Computed values

[GGA-PBEsol] a-SiO2 surface at a coverage of 4.1 OH/nm², band of the Si-O stretch of OH bonded to Si (mixed with the antisymmetric Si-O stretch of O bonded to two Si; the lower in wavenumber of 2 such; one mode per cell) at the reacting site after the step O-H* + O-Si(nPr)Cl2* → (O)2Si(nPr)Cl* + HCl (earlier: Si(nPr)Cl3 binds at O-H and loses Cl as HCl), 1.5 nm² surface cell (remark: not checked against measurements; one small patch, and a learned potential made the glass; the product may have lower forms): integrated IR absorption intensity per cell, polarised along the surface normal = 67 km/mol